| Compound | Space group | System | Method | Computed lowest direct band-gap energy E_dir [eV] |
|---|---|---|---|---|
| Mg2HgSe2Te | Cm | - | GW (G₀W₀@r²SCAN) | 2.347 |
| brownmillerite Sr2In2O5 | Ima2 | under biaxial strain of +1.6% in the (100) plane, other dimensions fixed | HSE | 2.253 |